Simulation summary

Within r2SCAN+SOC, positive charge carriers (holes) in ordered AuTe₀.₅S₀.₅ (space group No. 8) (remark: The undoped crystal's own electrons and holes change the coefficient by 10 μV/K or more up to 10²⁰ per cm³ at 300 K, up to 10²¹ at 600 K and up to 10²¹ at 900 K, and the second set's often at heavier doping and lower temperature too. Those values, of which some even have their sign reversed, hang on the overlap, and on giving electrons and holes the same relaxation time. r2SCAN can close a real gap. HSE06 gives these bands no gap) is found to have a Seebeck coefficient at 600 K (doping 1e+18 per cm³) of -12 μV/K, a Seebeck coefficient at 600 K (doping 1e+19 per cm³) of -11 μV/K, a Seebeck coefficient at 600 K (doping 1e+20 per cm³) of 5 μV/K and a Seebeck coefficient at 600 K (doping 1e+21 per cm³) of 57 μV/K.
YAsSe (space group No. 62) was studied in r2SCAN+SOC (remark: The undoped crystal's own electrons and holes change the coefficient by 10 μV/K or more up to 10¹⁹ per cm³ at 300 K, up to 10²⁰ at 600 K and up to 10²⁰ at 900 K, and the second set's often at heavier doping and lower temperature too. Those values, of which some even have their sign reversed, hang on the gap, and on giving electrons and holes the same relaxation time. r2SCAN usually makes a gap too narrow. HSE06 gives these bands a gap of 0.10 eV), where its undoped carriers of each sign (300 K) equals 2e+18 per cm³, its undoped carriers of each sign (600 K) equals 1.3e+19 per cm³ and its undoped carriers of each sign (900 K) equals 4e+19 per cm³.